copper sulfide (Cu17S8) (P2) by r2SCAN+rVV10 -> computed band gap 0.0 eV
lead cadmium iodide (Pb3CdI8) (P63mc), Tl atom occupying a Pb lattice site by the study of a defect (r2SCAN+rVV10, against HSE06's band edges, with one trapped carrier's self-interaction removed) -> defect's formation energy in mid-gap, under the growth that favours it 0.79 eV
zinc aluminum sulfide (Zn2Al2S5) (P21) by DFT (r2SCAN) -> volume 21 Å³ per atom
Ni2Cu7Be8Pb intermetallic (P4/nmm) by DFT (r2SCAN) -> mean surface energy of the equilibrium shape 0.55 J/m², share of the equilibrium shape on its main form of face 79 %, flatness of the equilibrium shape 6.95, elongation of the equilibrium shape 1, sphericity of the equilibrium shape 0.53, formation energy of a 5 nm particle -0.059 eV per atom
yttrium nickel silicide (Y3Ni2Si3) (Cmcm) by DFT (r2SCAN) -> net magnetic moment 0.0 μB per atom
rhombohedral BiFeO3 (R3c) by DFT (r2SCAN) -> largest atomic moment 3.75 μB, magnetisation 0.00 T, lead of parallel spins over the best other order -280 meV per magnetic atom [experiment: ordered moment 3.75 μB (R3c, for Fe); BiFeO3 (rhombohedral R3c): saturation magnetisation 0.0149 T (film, 298 K, weak ferromagnetism, maximum field 30 kOe, substrate contribution subtracted, magnetic hysteresis loop)]
NiMg3Si4P8 (C2) by DFT (r2SCAN) -> formation energy -0.4 eV per atom
titanium chromium cobalt antimonide (Ti2CrCo3Sb3) (Imm2) by DFT (PBEsol) -> formation energy -0.4 eV per atom